Calculated properties

Compound; System; Method; Remark; ∫(ρ↑ − ρ↓) dV over the atom's Voronoi cell [electrons]
low quartz (silica); Al–B complex (Al(Si)–B(Si)), charge -1, spin 1/2, about C1 symmetry, nucleus: Si with 4 O at 1.59 to 1.63 Å, 3.24 Å from the atom with the most spin; HSE06; HSE06, which gave the structure, may spread the hole too far; -0.001